Calculated properties

Ti3WC4 in #166 by r²SCAN => current spin polarization (I_maj − I_min)/(I_maj + I_min) 0.00 %, minimum plasma energy ħω_p over all directions 4.36 eV, maximum plasma frequency over all directions 4.39 eV, product of bulk resistivity and electron mean free path 15.5 10⁻¹⁶ Ω m², resistivity × electron MFP, best axis 15.2 10⁻¹⁶ Ω m², worst-axis ρλ product 16.2 10⁻¹⁶ Ω m²
Fe3Ni13 in #123 by Meep, on r2SCAN => dense-line contrast of the mask 94.9 %, best focus (BF) difference between two pitches on the photomask 9.0 nm